Calculated properties

r2SCAN+rVV10 run on NiZnP2S6 (C2, #5) finished: calculated Eg = 1.45 eV
r2SCAN+rVV10 run on La2Li3As3 (P63/mcm, #193) finished: average volume per atom = 25.1 Å³/atom
rev-vdW-DF2 run on Ga9CuCo4Ge2 (P2, #3) finished: magnetization M = 0.00 Bohr magnetons per atom
r²SCAN run on SnSr3S4 (I-43m, #217) finished: calculated Eg = 2.34 eV
r²SCAN run on ReMo2AuBi4O16 (P1, #1) finished: D_calc = 7.75 g/cm³, energy above the lowest-energy combination of other phases = 32 meV atom⁻¹, cohesive energy = 4.80 eV/atom
HSE run on Cs2TeO4 (Pnma, #62) finished: calculated Eg = 4.92 eV
HSE run on ordered Sc0.25Al0.75N (I-42m, #121) finished: calculated Eg = 4.09 eV
r²SCAN run on ordered Ba0.5Sr0.5Ge0.5Si1.5(210) slab (Pnma, #62) finished: specific surface energy = 0.52 J/m2